Compound	Symmetry	Case	Theory	Remark	Result
normal spinel Ga2MnO4	-	-	BEEF-vdW	not the ground state	conduction-band effective mass 0.19 mₑ
Cs2TeCl4I2	I4/mmm	-	LDA	doubtful: it includes the strain energy of another functional's geometry	formation energy per atom -1.4 eV per atom
PbSr2S3	C2/c	-	PBEsol	-	volume 26 Å³ per atom
Rb2N3I	P4/mbm	Se-for-I substitution (Se_I), 1 in every 8 substituted	TPSSh	-	calculated widest DOS gap near the Fermi level EF 3.061 eV; calculated E_gap (HOMO-LUMO) 1.291 eV; total spin moment per cell 1 Bohr magnetons
Ni6Sc2Ge	C2/m	-	PBEsol	-	formation energy per atom -0.5 eV per atom
RuPSe	P21/c	(010) surface, 5.9 Å film	PBEsol	-	EA 4.7 eV
Co3FeB4	Pm	Ga-for-Co substitution (Ga_Co) (site 1 of 3), 1 in every 12 substituted	SevenNet-l3i5 (machine-learned potential)	-	ΔE_sub 1.6 eV
Cs2HfBrCl4I	I4mm	-	r2SCAN	-	ΘD (elastic) 124.7 K
Au	R-3m	(0001) surface, 21.4 Å film	rev-vdW-DF2	-	DOS near EF (about ±0.2 eV) 0.315 states/eV per atom
Pd4MgBa2Sb3	P-4m2	neutral antisite Pd on the Sb sublattice (Pd_Sb) (4-fold site), 30 atoms per supercell, pure elements as reference	r2SCAN	-	formation energy E_f 2.1 eV
GaCu4Ge	Imma	Pt-for-Cu substitution (Pt_Cu) (next to 7 Cu, 4 Ga and 1 Ge), 3.12% Pt substitution	r2SCAN	doubtful: the cells may differ in a second way, such as a distortion that only some of them made, so their differences needn't come from the stated change	DOS near EF (about ±0.4 eV) 0.229 states/eV per atom
AuIn3Sr4N4	I4mm	-	rMS-RPBEl	-	DOS near EF (about ±0.4 eV) 0.342 states/eV per atom
L10 HgPt	-	(110) facet, slab thickness = 4.2 Å	HSE06	doubtful: it includes the strain energy of another functional's geometry	surface energy σ 0.9 J/m²
Zn2RhTa	P4mm	neutral antisite Zn on the Rh sublattice (Zn_Rh), 32 atoms per supercell, pure elements as reference	MS1	doubtful: it includes the strain energy of another functional's geometry	formation energy E_f 1.5 eV
AlSbO4	C2/m	-	optB88-vdW	-	volume 13 Å³ per atom
Pt2AgGa2	P4/mbm	(100) surface, 11.1 Å film	HSE06	doubtful: it includes the strain energy of another functional's geometry	surface energy σ 1.6 J/m²